Calculated properties

[r²SCAN+rVV10] amorphous Si3N4 with 4.3 NH2 and 4.3 NH per nm², reaction N-H* + Hf(NMe2)4 → N-Hf(NMe2)3* + HNMe2 (first ligand exchange), 1.16 nm² cell (remark: its edge-sharing tetrahedra may be unusually reactive; one patch of a glass that a learned potential made): length of the newly formed Hf-N bond in the product = 2.05 Å